Calculated properties

We ran HSE on a Si dangling bond with three C back-bonds and added CH3 near the SiO2 interface on the polar faces of 4H-SiC (0.8 Å deep in 4H-SiC, interface 1, Si-face (0001) 4H-SiC/SiO2) (remark: one site in one model; the site was built around H, so may be tight; a lower structure may be missing; its depth differs with its charge; not checked against measurements) and found that its CH3 binding energy (positive = bound) vs. the free radical, charge state 0 before and after is 1.58 eV, its binding energy (positive if bound) relative to a free CH3 radical (Fermi level at the VBM of 4H-SiC) is -0.14 eV, its binding energy (positive if bound) relative to a free CH3 radical (Fermi level at mid-gap of 4H-SiC) is 1.42 eV and its binding energy (positive if bound) relative to a free CH3 radical (Fermi level at the CBM of 4H-SiC) is 1.49 eV.